| Crystal | Space group | System | Theory | Result |
|---|---|---|---|---|
| Ca2CdAs2 | Cmc21 | - | rev-vdW-DF2 | ΔE_f -0.94 eV atom⁻¹ |
| ZrAl3-type Pd3In | - | under biaxial strain of +2% in the (100) plane | DFT (r2SCAN) | atomic volume 16.2 Å3/atom |
| L12 Pd3Ag | - | under biaxial strain of -2.25% in the (001) plane | EAM (force field) | atomic volume 15.0 Å3/atom |
| Ag3CuAu2Sn2 | Amm2 | on the lattice of Ag3CuNi2Sn2 | MS-PBEl | density of states N(E) averaged over approximately E_F ± 0.2 eV 0.245 states/eV per atom |